Formula; Space group; Functional; Mixing enthalpy with respect to Fm3̄m Mg₂Si and Fm3̄m Mg₂Ge [meV atom⁻¹]
Mg4SiGe; P4/mmm; r2SCAN; -0.005